Simulation summary

At the MACE-MPA-0 (machine-learned potential) level, EuCu2Sn2 (space group C2/m) (in the CaCu2Sn2 lattice) shows a lowest optical phonon at the zone centre (negative if imaginary) of 69.04 cm⁻¹.